LAK ΔSCF on r²SCAN geometries predicts that an O atom (neighbours In at 2.10 Å (which has 5 O), In at 2.14 Å (6 O), In at 2.15 Å (6 O); 2.76 Å from the defect) at an O vacancy holding one H (charge +1; as H on metal; the missing O was bonded to 2 In and 1 Ga; nearest metals Ga at 1.9 Å, In at 2.0 Å, In at 2.4 Å, Ga at 3.3 Å and Zn at 3.4 Å) in a-InGaZnO4 model prepared by cooling at 3 K/ps (remark: not checked against measurements; a learned potential made the glass; without the cell's charged background, about 0.2 eV higher per unit of positive charge) has a core-electron binding energy shift ΔCEBE of O 1s from the O mean in the defect-free film of -0.43 eV.